{"formula": "(0001) Ca2SnC6O6N6 surface", "sg": "R-3", "xc": "DFT-r2SCAN", "surface formation energy [J m⁻²]": 0.0}